Within a collision-limit estimate on r²SCAN-D4//PBE0-D3(BJ), the gas-phase reaction [CuMe]2 → 2 CuMe (remark: not checked against measurements) is found to have a log10 k_∞ (s⁻¹), upper bound, 200 °C of 1.9, a log10 k_∞ (s⁻¹), upper bound, 300 °C of 4.3 and a log10 k_∞ (s⁻¹), upper bound, 400 °C of 6.0.
the gas-phase reaction Al(NEt2)3 → Al(NEt2)2 + NEt2 was studied in a collision-limit estimate on ωB97M-V//PBE0-D3(BJ) (remark: not checked against measurements), where its log10 k_∞ (s⁻¹), upper bound, 200 °C equals -22.9, its log10 k_∞ (s⁻¹), upper bound, 300 °C equals -15.3 and its log10 k_∞ (s⁻¹), upper bound, 400 °C equals -9.9.
Within a collision-limit estimate on r²SCAN-D4//PBE0-D3(BJ), the gas-phase reaction RuBr2 → RuBr + Br (remark: not checked against measurements; spin-orbit coupling is treated only roughly) is found to have a log10 k_∞ (s⁻¹), upper bound, 200 °C of -23.5, a log10 k_∞ (s⁻¹), upper bound, 300 °C of -16.5 and a log10 k_∞ (s⁻¹), upper bound, 400 °C of -11.6.
Within a collision-limit estimate on r²SCAN-D4//PBE0-D3(BJ), the gas-phase reaction SnCl3(O2CH) → SnCl3 + O2CH (remark: not checked against measurements) is found to have a log10 k_∞ (s⁻¹), upper bound, 200 °C of -14.8, a log10 k_∞ (s⁻¹), upper bound, 300 °C of -8.9 and a log10 k_∞ (s⁻¹), upper bound, 400 °C of -4.7.
Within a collision-limit estimate on r²SCAN-D4//PBE0-D3(BJ), the gas-phase reaction InH2Br → InH2 + Br (remark: not checked against measurements) is found to have a log10 k_∞ (s⁻¹), upper bound, 200 °C of -23.4, a log10 k_∞ (s⁻¹), upper bound, 300 °C of -16.5 and a log10 k_∞ (s⁻¹), upper bound, 400 °C of -11.7.
Within a collision-limit estimate on CCSD(T)//PBE0-D3(BJ), the gas-phase reaction TiCp2Cl2 → TiCpCl2 + Cp (remark: not checked against measurements) is found to have a log10 k_∞ (s⁻¹), upper bound, 200 °C of -6.9, a log10 k_∞ (s⁻¹), upper bound, 300 °C of -2.0 and a log10 k_∞ (s⁻¹), upper bound, 400 °C of 1.4.
Within a collision-limit estimate on PBE0-D3(BJ), the gas-phase reaction BMe3(NH2Me) → BMe3 + MeNH2 (remark: not checked against measurements) is found to have a log10 k_∞ (s⁻¹), upper bound, 200 °C of 11.0 and a log10 k_∞ (s⁻¹), upper bound, 300 °C of 12.3.
Within a collision-limit estimate on ωB97M(2)//PBE0-D3(BJ), the gas-phase reaction SbMe2(iBu) → SbMe2 + iBu (remark: not checked against measurements) is found to have a log10 k_∞ (s⁻¹), upper bound, 200 °C of -7.4, a log10 k_∞ (s⁻¹), upper bound, 300 °C of -2.6 and a log10 k_∞ (s⁻¹), upper bound, 400 °C of 0.7.
the gas-phase reaction AlH2(nPr) → AlH2 + nPr was studied in a collision-limit estimate on ωB97M-V//PBE0-D3(BJ) (remark: not checked against measurements), where its log10 k_∞ (s⁻¹), upper bound, 200 °C equals -18.1, its log10 k_∞ (s⁻¹), upper bound, 300 °C equals -11.7 and its log10 k_∞ (s⁻¹), upper bound, 400 °C equals -7.2.
the gas-phase reaction Zn(dmae)2 → Zn(dmae) + dmae (dmae: 2-dimethylaminoethoxo) was studied in a collision-limit estimate on ωB97M-V//PBE0-D3(BJ) (remark: not checked against measurements; unsure, as CCSD(T) disagrees), where its log10 k_∞ (s⁻¹), upper bound, 200 °C equals -24.0, its log10 k_∞ (s⁻¹), upper bound, 300 °C equals -16.1 and its log10 k_∞ (s⁻¹), upper bound, 400 °C equals -10.5.
the gas-phase reaction [Cu(OiPr)]2 → 2 Cu(OiPr) was studied in a collision-limit estimate on ωB97M(2)//PBE0-D3(BJ) (remark: not checked against measurements), where its log10 k_∞ (s⁻¹), upper bound, 200 °C equals -7.8, its log10 k_∞ (s⁻¹), upper bound, 300 °C equals -3.1 and its log10 k_∞ (s⁻¹), upper bound, 400 °C equals 0.2.
Within a collision-limit estimate on PBE0-D3(BJ), the gas-phase reaction [InHCl2]2 → 2 InHCl2 (remark: not checked against measurements) is found to have a log10 k_∞ (s⁻¹), upper bound, 200 °C of 4.7, a log10 k_∞ (s⁻¹), upper bound, 300 °C of 7.1 and a log10 k_∞ (s⁻¹), upper bound, 400 °C of 8.8.